Computed values

At the optB88-vdW level, BaSe<sub>2</sub>Mo<sub>2</sub>O<sub>11</sub> [Cmc2<sub>1</sub>] (+1.5% biaxial strain in the (010) plane) shows a mean electron mass of 2.17 electron masses.